1. 7.5 HBr nm⁻² on initially bare hexagonal La2O3(0001), 1.20 nm² cell: r²SCAN+rVV10 (remark: a rebuilt layer, which a real surface needn't reach) average Bader charge before modification on lifted surface La bonded to 4 added Br 2.09 e, ⟨q_Bader⟩ after modification, lifted surface La bonded to 4 added Br 2.08 e, average length on the unmodified surface of the back bonds to O that stay intact, for surface La later lifted and bonded to 4 added Br 2.597 Å, La–O bond length following modification, averaged over the intact back bonds of raised surface La bonded to 4 added Br 2.358 Å
2. single Cu adatom on the Al(111) surface whose outermost layer is one-quarter W: RPBE (remark: not checked against measurements; the adatom is metastable, as it's lower once it enters or rearranges the surface; the added element's arrangement is assumed) surface migration energy by the hopping mechanism, easiest direction 0.341 eV, adatom–substrate atom exchange barrier 0.195 eV
3. solid In(iPr-guan)2Cl, molecular crystal, space group P21/c, 4 formula units per primitive cell, hypothetical packing copied from the Al analogue: r²SCAN-D4//rev-vdW-DF2 (remark: the same calculation in rev-vdW-DF2 missed its lab check on differences between like compounds) E_sub (no ZPE or thermal corrections) 124.0 kJ/mol, molar enthalpy of sublimation at T = 298 K, taken as the electronic sublimation energy minus 2RT 119.0 kJ/mol, D4 term of the sublimation energy excluding zero-point and thermal effects 81.8 kJ/mol
4. bare (-111) surface of monoclinic ZrO2, N atom (bonded to H, C and Si, and to Zr of the surface) of intact adsorbed SiH2(NHtBu)2, coverage 0.75 per nm²: r²SCAN ΔSCF on r²SCAN+rVV10 geometries (remark: not checked against measurements) core-level N 1s binding-energy shift (relative to N bonded to H, C and Si in gaseous SiH2(NHtBu)2) -0.01 eV, initial-state part of the N 1s shift (relative to N bonded to H, C and Si in gaseous SiH2(NHtBu)2) 1.42 eV, final-state (screening) part of the N 1s shift (relative to N bonded to H, C and Si in gaseous SiH2(NHtBu)2) -1.43 eV